{"formula": "Sn4PtS8Se2", "sg": "P3m1", "xc": "r2SCAN+D3(BJ)", "length of lattice vector a [Å]": 3.669, "length of lattice vector c [Å]": 29.25}